First-principles data

optB88-vdW//rev-vdW-DF2 gives the reaction Ru(PhEt)(chd)* + O* → Ru(cyclo[CH2CHCHCHCHCH])(PhEt)* + OH* on Ru(10-15) (PhEt: ethylbenzene, chd: 1,3-cyclohexadiene) (remark: the same calculation in rev-vdW-DF2 missed its lab check; a bond is so stretched that an adsorbate may be little more than its pieces; the barrier may be far too high, as the path may not begin at the reactant's lowest pose) an activation energy relative to the separately adsorbed reactants of 1.62 eV.
rev-vdW-DF2 predicts that H transfer from HCOOH* to hfac* to form Hhfac* and HCOO* on the Ir(111) surface (Hhfac: hexafluoroacetylacetone (enol), hfac: hexafluoroacetylacetonate) (remark: this method missed its lab check; a lower minimum lies just before the saddle; the top lies below the separated reactants or products) has an activation energy relative to the separately adsorbed reactants of -0.07 eV.
optB88-vdW//rev-vdW-DF2 gives the reaction Mo(acac)3* + H* → Mo(acac)2* + Hacac* on Mo(110) (Hacac: acetylacetone (enol), acac: acetylacetonate) (remark: the same calculation in rev-vdW-DF2 missed its lab check; the saddle is only one stage's, and another may be higher; a much lower path may exist; DFT didn't follow the whole path) an activation energy relative to the separately adsorbed reactants of 2.14 eV.
rev-vdW-DF2 gives CH2CCCHCHC* + O* → CHCCCHCHC* + OH* on Rh(211) (remark: this method missed its lab check) an activation energy relative to the separately adsorbed reactants of 1.20 eV.
r2SCAN+rVV10//rev-vdW-DF2 predicts that Rh(CH2CHCH2)2_ads + H_ads → Rh(CH2CHCH2)_ads + CH3CHCH2_ads over MnP-type RhSi(011) with Si termination (cell axes b < a < c) (remark: the same calculation in rev-vdW-DF2 missed its lab check; the saddle is only one stage's, and another may be higher; DFT didn't follow the whole path) has an activation energy relative to the separately adsorbed reactants of 1.05 eV.
optB88-vdW//rev-vdW-DF2 gives the surface reaction AlH(CH3)2F* + TiF3* → Ti(CH3)F3* + AlH(CH3)F* on the Al-terminated γ-TiAl(110) surface (remark: the same calculation in rev-vdW-DF2 missed its lab check; the barrier may be too low, as DFT didn't follow the whole path) an activation energy relative to the separately adsorbed reactants of 0.49 eV.
RPBE//rev-vdW-DF2 gives the reaction Co(CH2CHCH2)* + H* → Co* + CH3CHCH2* on Co(0001) an activation energy relative to the separately adsorbed reactants of 1.22 eV.
r2SCAN+rVV10//rev-vdW-DF2 gives the reaction Me-amd* + HI* → HMe-amd* + I* on Ni(111) (HMe-amd: N,N'-dimethylacetamidine, Me-amd: N,N'-dimethylacetamidinate) (remark: the same calculation in rev-vdW-DF2 missed its lab check) an activation energy relative to the separately adsorbed reactants of 0.22 eV.